## 3C-CSi (F-43m), lead-for-carbon substitution (Pb_C), defect conc. 1E20/cm³, charge 0
HSE06 (partly with r2SCAN force constants) + T-matrix and Boltzmann transport results
remark: the same calculation in r2SCAN missed its lab check
defect contribution to the mean phonon scattering rate at 2 THz: 10 ns⁻¹
defect contribution to the mean phonon scattering rate at 3 THz: 1200 ns⁻¹
defect contribution to the mean phonon scattering rate at 4 THz: 110 ns⁻¹
defect contribution to the mean phonon scattering rate at 6 THz: 51 ns⁻¹
defect contribution to the mean phonon scattering rate at 8 THz: 130 ns⁻¹
defect contribution to the mean phonon scattering rate at 12 THz: 130 ns⁻¹

## amorphous InGaZnO4, O atom (bonded to 2 Ga and 1 Zn; 3.89 Å from the defect) at an O vacancy (charge 0; the missing O was bonded to 2 Ga and 2 Zn; nearest metals Ga at 1.4 Å, Zn at 1.6 Å, Zn at 2.3 Å, Ga at 2.4 Å and Zn at 3.5 Å)
r²SCAN results
remark: such values missed their lab check; a learned potential made the glass
¹⁷O C_Q: 4.50 MHz
quadrupolar asymmetry: 0.76

## reaction SiN(C(CH3)(NCH3))(CH3)* → Me-amd* + Si* on Si-terminated CoSi2(111), Me-amd: N,N'-dimethylacetamidinate
optB88-vdW//rev-vdW-DF2 results
remark: the same calculation in rev-vdW-DF2 missed its lab check
E_a from the adsorbed reactant: 1.60 eV

## the gas-phase reaction Al(hfac)(CH3)2 → Al(CH3)2 + hfac, hfac: hexafluoroacetylacetonate
a collision-limit estimate on CCSD(T)//PBE0-D3(BJ) with Lindemann falloff results
remark: not checked against measurements
upper-limit log10 k (k in s⁻¹) at 300 °C with 100 Pa of N2 as bath gas: -31.9

## reaction Ti(CH3CH(CH3)O)4(g) + 3/2 [Al(N(CH3)2)3]2(g) → Al3Ti(s) + 4 CH3C(CH3)O(g) + 9 CH3NCH2(g) + 13/2 H2(g)
optB88-vdW//rev-vdW-DF2 results
remark: this method missed its lab check, putting depositions too far uphill
electronic contribution to the reaction energy: 22.43 eV
Gibbs free energy of reaction at 200 °C and 1 bar partial pressure of each gas: 7.35 eV
Gibbs free energy of reaction at 300 °C and 1 bar partial pressure of each gas: 4.71 eV
Gibbs free energy of reaction at 400 °C and 1 bar partial pressure of each gas: 2.06 eV

## O on N's site in a stack of monoclinic ZrO2(010) between TiN(001) electrodes with 5.5 more O per nm², located in the electrode at a distance of 4.3 Å from interface #1, CN = 6 (Ti), areal concentration 9.2×10¹³ cm⁻²
r²SCAN results
remark: one site in one model; only its sign was checked against measurements
electron barrier shift (positive for an increase in effective work function): -0.02 eV

## single Pt adatom on 1L-WS2, unreacted with the surface
rev-vdW-DF2 results
remark: the same calculation in r2SCAN+rVV10 missed its lab check; the program warned about an electronic state
−E_ads, relative to the free atom (positive for stable adsorption): 2.79 eV

## 5-fold site on the ScF3(100) surface, reaction ScCl* + F* + SiCl4(g) → ScCl2* + SiFCl3(g) at a top Sc atom (originally bonded to 5 F), 1.62 nm² supercell
rev-vdW-DF2//r2SCAN+rVV10 results
remark: not checked against measurements; a state may be metastable
ligand-uptake reaction energy: -0.05 eV

## 3C-SiC (F-43m) with As on 6.25% of the Si sites (3.0×10²¹ cm⁻³), periodic array of neutral dopants, at the undoped r2SCAN lattice, no spin-orbit coupling
TASK on r2SCAN geometries results
remark: the same calculation in HSE06 missed its lab check
calculated ΔE_g on doping (host-like band edges): -0.051 eV

## a shorted capacitor of tetragonal (P4mm) BaTiO3 (001) between O-ended RuO2(110) electrodes, 11 cation planes thick, ending in TiO2, rutile RuO2 strained to fit the film, abrupt single-domain model, at the interface that the polarization points toward
r2SCAN+rVV10 results
remark: not checked against measurements
surface density of contacts between the film's Ti and the electrode's O: 5.1 per nm²
d_min(Ti_film–O_electrode): 1.85 Å
mean contact distance between the film's titanium and the electrode's oxygen atoms: 1.85 Å
surface density of contacts between the film's O and the electrode's Ru: 5.1 per nm²
d_min(O_film–Ru_electrode): 2.00 Å
mean contact distance between the film's oxygen and the electrode's ruthenium atoms: 2.02 Å

## O vacancy near the interface of amorphous Al2O3 on cubic bixbyite In2O3(001), 1.9 Å into the amorphous Al2O3 from interface 1, total charge +1, reaction: H in the O vacancy → the vacancy + H on a nearby anion
HISS + transition-state theory with a kT/h prefactor results
remark: one path at one site in one model; not checked against measurements
log10 of the ZPE-corrected forward rate constant in s⁻¹ at 125 °C: -16.3
log10 of the ZPE-corrected forward rate constant in s⁻¹ at 400 °C: -4.2
log10 k_r (s⁻¹, ZPE-corrected, T = 125 °C): 9.9
log10 k_r (s⁻¹, ZPE-corrected, T = 400 °C): 11.4

## Ir (Fm-3m), bound vacancy–carbon pair, C coordinated by 5 Ir, vacancy formation energy included, C referenced to diamond
PBEsol on rescaled r2SCAN geometries results
remark: not checked against measurements
energy of solution ΔE_sol (ZPE not included): 3.41 eV

## gaseous WOBr2, name: dibromooxotungsten
ωB97X-D3(BJ) results
remark: a ground state's spin is unsure
q_Hirshfeld(W): 0.55 e
q_Hirshfeld(O): -0.28 e
Hirshfeld net atomic charge on each bromine: -0.13 e
Hirshfeld spin on W: 1.84
Hirshfeld spin on O: -0.04
Hirshfeld ρ_s per Br atom: 0.10

## La3Sn7 (Cmmm), crystal structure from r2SCAN, cell edges a, c, b in order of increasing length
r2SCAN + Boltzmann transport with a constant mean free path results
remark: this method missed its lab check; the bands' parts of the mean Hall coefficient nearly cancel, so unequal scattering could change even its sign
Hall carrier density at 295 K from the absolute value of the average Hall coefficient: 2.94 ×10²² cm⁻³
Hall mobility per nm of mean free path at 295 K: 0.877 cm² V⁻¹ s⁻¹

## 4-layer stack of H-MoTe2 in AbA BcB CaC BcB stacking, sites labeled bottom to top, uppercase for anions and lowercase for cations
rev-vdW-DF2 results
remark: not checked against measurements
interplanar spacing across the van der Waals gap between layers 1 and 2 from the bottom: 3.439 Å
interplanar spacing across the van der Waals gap between layers 2 and 3 from the bottom: 3.442 Å
interplanar spacing across the van der Waals gap between layers 3 and 4 from the bottom: 3.440 Å

## CoPZr (Pnma), at the r2SCAN equilibrium geometry, lattice constants ordered b < a < c
r²SCAN results
⟨v_F⟩: 2.52 ×10⁵ m/s